| Compound | Space group | Method | Remark | Mixing enthalpy with respect to Cm PbSi$_{5}$Ge$_{6}$ and Cm PbSi$_{5}$C$_{6}$ [meV atom⁻¹] |
|---|---|---|---|---|
| C$_{2}$Ge$_{4}$PbSi$_{5}$ | Cm | rSCAN | doubtful: it includes the strain energy of another functional's geometry | 248.2 |